[HSE06] Mn2Ra2OSe2F2 in I4/mmm, no. 139: calculated bandgap energy = 2.61 eV
[r²SCAN] Ir5Al in Cmmm: Ir-5d N(E_F) per eV per Ir atom = 0.91, Al-3p N(E_F) per eV per Al atom = 0.10
[r²SCAN] intermetallic Ti3Ru4In in R-3m, no. 166: shear modulus G = 96.7 GPa, modulus of elasticity = 253 GPa, Poisson ratio (ν) = 0.31, density ρ = 9.24 g cm⁻³, modulus of hydrostatic compression = 217 GPa, universal anisotropy factor A_U = 0.08
[r²SCAN+U+rVV10] thallium manganese chloride (TlMnCl3) in Pnma, no. 62: band center ε_3p − E_VBM of occupied Cl states = -2.48 eV
[HSE06] rubidium nickel vanadium oxide (RbNiVO4) in R-3, no. 148: calculated bandgap energy = 4.17 eV
[r²SCAN] dysprosium nickel germanide (DyNi2Ge2) in I4/mmm, no. 139: reflectance at 450 nm = 40 %, reflectance at 550 nm = 38 %, reflectance at 633 nm = 42 %, reflectance at 650 nm = 44 %
[r²SCAN+rVV10] C20H12N4NiS8 in P-1, no. 2: Ni-3d N(E_F) per eV per Ni atom = 0.78, C-2p N(E_F) per eV per C atom = 0.059, N-2p N(E_F) per eV per N atom = 0.041, H-1s N(E_F) per eV per H atom = 0.007, S-3p N(E_F) per eV per S atom = 0.36
[r²SCAN] strontium iridium oxide (Sr3Ir2O9) in R-3c, no. 167: average Bader volume of Sr = 16.2 Å^3, average Bader volume of Ir = 10.6 Å^3, average Bader volume of O = 12.5 Å^3
[r²SCAN] strontium nickel platinum antimonide (Sr2NiPt3Sb4) in P-4m2, no. 115: plasma energy = 3.85 eV, rms electron group velocity at E_F = 4.98 ×10⁵ m/s, resistivity–mean free path product (ρλ) = 18.6 ×10⁻¹⁶ Ω m², min. plasma freq. = 2.90 eV, highest plasma frequency ω_p in any direction = 4.24 eV, electrical resistivity times electron mean free path (ρ·λ) for transport along the best axis = 15.0 ×10⁻¹⁶ Ω m²
[r²SCAN+rVV10] U2H2IBr3 in P3m1: energy above the ground-state hull = 0.0 meV per atom, cohesive energy of the solid = 4.11 eV per atom, density ρ = 6.99 g cm⁻³
[r²SCAN] intermetallic AcGa in Cmcm, no. 63: number of electrons in occupied 4p states per Ga atom = 2.2, occupied Ga 4p band centre relative to E_F = -1.90 eV
[r²SCAN+rVV10] SnAs2 in Pa-3: formation energy per atom = -0.05 eV per atom